Formula & Space group & System & Theory & Remark & Result & experimental value \\
\hline
MoAg & P21/m & (010) surface, 6.1 Å film & PBE & doubtful: it includes the strain energy of another functional's geometry & surface energy 1.81 J/m² & - \\
ordered In$_{0.5}$Ga$_{0.5}$P$_{0.5}$As$_{0.5}$ & P3m1, #156 & neutral Ga antisite on the As site, vs. pure elements, 36 atoms/cell & PET-OMat-S+D3(BJ) (machine-learned potential) & - & formation energy 1.87 eV & - \\
Mg$_6$S$_3$SeTe$_2$ & Pmm2, #25 & neutral Mg vacancy (site 2 of 6), 24-atom host supercell & PBEsol & doubtful: the moment doesn't fit the electron count, so bands are partly filled on this k-mesh & net spin moment of the cell 0.827 μB; largest spin moment on one atom 0.157 μB & - \\
Nb$_2$CN & Pmm2, #25 & neutral C antisite on the N site, 32-atom host supercell & AM05 & - & density of states within about 0.4 eV of the Fermi level 0.541 states/eV per atom & - \\
TiTaC$_2$ & P4/mmm, #123 & - & optB88-vdW & doubtful: it includes the strain energy of another functional's geometry & formation energy -0.96 eV per atom & - \\
Pt & Fm-3m & (001) surface, 5.9 Å film & EAM (force field) & - & surface energy 1.65 J/m² & Pt (Fm-3m): mean surface energy = 2.28 J/m² (solid at melting point) \\
FeCo3 & Pm-3m & (111) surface, 8.0 Å film & LDA & doubtful: it includes the strain energy of another functional's geometry & surface energy 2.74 J/m² & - \\
GeBi$_2$Te$_4$ & R-3m, #166 & nanosheet, N = 2 layers & rev-vdW-DF2 & - & cleavage energy 0.33 J/m² & - \\
NaNO$_2$ & Imm2, #44 & (010)-oriented surface, 13.5 Å thin film & BLYP & - & ionization energy 5.90 eV & - \\
Zn2SSe & R3m & (11-20) surface, 7.8 Å film & PBE & - & ionization energy 5.84 eV & - \\
NiO & Fm-3m & Sb substituting for Ni, 1 in 16 & PBE & not the ground state & density of states within about 0.4 eV of the Fermi level 0.498 states/eV per atom; spin polarisation near the Fermi level -53.51 %; net spin moment of the cell 26.74 μB; largest spin moment on one atom 1.503 μB & - \\
Li2GaPTe & P4/mmm & (110) surface, 7.7 Å film & PET-OMAD-S (machine-learned potential) & - & surface energy 0.36 J/m² & - \\